Simulation summary

At the Meep, on r2SCAN with the gap of HSE06 level, Ge2ON2 (space group Cmc21, no. 36) shows a flat-lens zone efficiency at λ = 365 nm of 51.5 %.
According to an index that was given by hand, ordered MgSnAs0.5P1.5 (space group C2, no. 5) (gap: HSE06, wavelength: 365, pitch: 164, height: 292) (remark: with an index that was given by hand) has a flat-lens zone efficiency at λ = 365 nm of 13.2 %, a film n at 365 nm of 3.50 and an extinction coefficient κ of the film at a wavelength of 365 nm of 0.70.
At the Meep, on r2SCAN with the gap of HSE06 level, ilmenite-type TlSbO3 (space group R-3) shows a flat-lens zone efficiency at λ = 365 nm of 76.7 %.
According to Meep, on r2SCAN+rVV10 with the gap of HSE06, YMoB4 (space group Pbam, no. 55) has a flat-lens zone efficiency at λ = 365 nm of 14 %.